{"compound": "Cu2ScGaSe4", "space_group": "I-42m", "method": "MACE-MPA-0+D3(BJ) (machine-learned potential)", "elastic constant C11 [GPa]": 70.07, "elastic constant C12 [GPa]": 71.67, "elastic constant C13 [GPa]": 57.63, "elastic constant C33 [GPa]": 76.76, "elastic constant C44 [GPa]": 12.77}
{"compound": "ordered CdS0.5Se0.25Te0.25", "space_group": "I-42m", "method": "vdW-DF-C09", "electron effective mass [electron masses]": 0.08}
{"compound": "BaCu2Te2", "space_group": "P-3m1", "method": "HSE06 hybrid DFT", "remark": "without LO-TO splitting", "highest zone-center phonon [cm⁻¹]": 132}
{"compound": "Mg4AuCu", "space_group": "I422", "method": "r2SCAN meta-GGA", "lowest optical phonon at the zone centre (negative if imaginary) [cm⁻¹]": 109.2}
{"compound": "BaSrCdMoO6", "space_group": "F-43m", "method": "HSE06 hybrid DFT", "lowest optical phonon at the zone centre (negative if imaginary) [cm⁻¹]": -153.3}
{"compound": "CsZnInCl6", "space_group": "P312", "method": "PET-OMAD-S (machine-learned potential)", "bulk modulus [GPa]": 18}
{"compound": "HgZnCd2SSe3", "space_group": "Cm", "method": "SevenNet-0 (machine-learned potential)", "bulk modulus [GPa]": 47}
{"compound": "L12 FePt3", "system": "under biaxial strain of +1.6% in the (001) plane", "method": "HSE06 hybrid DFT", "remark": "not the ground state", "lowest optical phonon at the zone centre (negative if imaginary) [cm⁻¹]": 104.8}
{"compound": "NaCuF6", "space_group": "R-3m", "system": "at 1.5 GPa", "method": "GGA-PBEsol", "remark": "without LO-TO splitting", "highest zone-center phonon [cm⁻¹]": 633}
{"compound": "MgCu2In2S5", "space_group": "Cm", "system": "+3% biaxial strain in the (010) plane", "method": "HSE03", "calculated smallest direct gap [eV]": 0.896, "energy relative to the unstrained cell [meV/atom]": 13.66, "mean in-plane stress, positive in tension [GPa]": 3.260}
{"compound": "Al4PAs3", "space_group": "R3m", "method": "r2SCAN meta-GGA", "formation energy [eV per atom]": -0.66}
{"compound": "Ba2PbV6O18", "space_group": "C222", "method": "r2SCAN meta-GGA", "highest zone-centre vibration of the computed cell [cm⁻¹]": 996.9}
{"compound": "LaGaOS2", "space_group": "Pca21", "method": "SevenNet-l3i5 (machine-learned potential)", "formation energy [eV per atom]": -1.95}
{"compound": "MgZr3N", "space_group": "Pmmm", "method": "HSE06 hybrid DFT", "lowest optical phonon at the zone centre (negative if imaginary) [cm⁻¹]": 148.5}
{"compound": "BaMgCu", "space_group": "P4/nmm", "method": "HSE06 hybrid DFT", "remark": "doubtful: it includes the strain energy of another functional's geometry", "formation energy [eV per atom]": -0.03}
{"compound": "Ga2MoWO8F2", "space_group": "P-4m2", "method": "GGA-PBEsol", "formation energy [eV per atom]": -2.11}
{"compound": "HfNb2N3", "space_group": "P-6m2", "method": "PET-MAD-S 1.6 (machine-learned potential)", "lowest optical phonon at the zone centre (negative if imaginary) [cm⁻¹]": 71.55}
{"compound": "RbMgSb", "space_group": "P4/nmm", "method": "DFT-LDA", "remark": "without LO-TO splitting", "highest zone-center phonon [cm⁻¹]": 264}
{"compound": "Mg2PdAg", "space_group": "P4/mmm", "method": "r2SCAN meta-GGA", "volume [Å³ per atom]": 16.8}
{"compound": "HgSc2Se4", "space_group": "P-42m", "method": "PET-OMat-S (machine-learned potential)", "lowest optical phonon at the zone centre (negative if imaginary) [cm⁻¹]": 24.97}
{"compound": "spinel MgV2O4", "space_group": "Fd-3m", "method": "MACE-MPA-0 (machine-learned potential)", "remark": "not the ground state; without LO-TO splitting", "highest zone-center phonon [cm⁻¹]": 574}
{"compound": "ordered K0.5Rb0.5NaS", "space_group": "P4mm", "method": "r2SCAN meta-GGA", "formation energy [eV per atom]": -1.29}
{"compound": "Ta3Mo5", "space_group": "Im-3m", "method": "r2SCAN meta-GGA", "density [g/cm³]": 12.96, "mean distance to the nearest neighbour [Å]": 2.771, "lattice constant a [Å]": 6.400, "mean distance from the Ta site to its 8 nearest neighbours [Å]": 2.771}
{"compound": "ordered Rb0.8K0.2H", "space_group": "R-3m", "method": "r2SCAN+D4", "lowest optical phonon at the zone centre (negative if imaginary) [cm⁻¹]": 35.02, "mean electronic relative permittivity": 2.650, "long-wavelength refractive index (mean over directions)": 1.628, "birefringence (extraordinary less ordinary index)": 0.001}